Calculated properties

| formula | symmetry | case | lab value | method | remark | heat of formation [eV atom⁻¹] |
|---|---|---|---|---|---|---|
| AlTh<sub>2</sub> | I4/mcm, tetragonal | - | - | r²SCAN+SOC | doubtful: it includes the strain energy of another functional's geometry | -0.28 |
| Co<sub>4</sub>SrBa<sub>3</sub>O<sub>12</sub> | Pm, monoclinic | - | - | DFT (LDA) | doubtful: it includes the strain energy of another functional's geometry | -2.23 |
| Cu3Al | Pmmn | - | Cu3Al (phase not stated): formation enthalpy -16.8 kcal/mol (298 K) | PBEsol+D3(BJ) | doubtful: it includes the strain energy of another functional's geometry | -0.17 |
| Pb<sub>3</sub>SnS<sub>2</sub>Se<sub>2</sub> | - | 2D sheet | - | WC | doubtful: it includes the strain energy of another functional's geometry | -0.42 |
| ZnGeO2 | Pm | - | - | DFT-PBEsol | - | -1.22 |
| BiBa<sub>4</sub>Sb | I4mm, tetragonal | - | - | SevenNet-0 (machine-learned potential) | - | -0.92 |
| CdZnSe2 | R3m | - | - | PET-OMAD-S+D3(BJ) (machine-learned potential) | - | -0.52 |
| Zn<sub>2</sub>GaScIn<sub>2</sub>O<sub>8</sub> | Pm, monoclinic | - | - | DFT-PBEsol | - | -1.99 |
| AlCrMo | I4mm, tetragonal | - | - | DFT-PBEsol | - | -0.10 |
| SrKCO<sub>3</sub>F | P-6m2, hexagonal | - | - | r²SCAN+D3(BJ)-ATM | - | -2.64 |
| PbGe<sub>3</sub> | Cmcm, orthorhombic | - | - | DFT-r2SCAN | - | 0.15 |
| Al2SSe | P-6m2 | - | - | r²SCAN+D4 | - | -0.93 |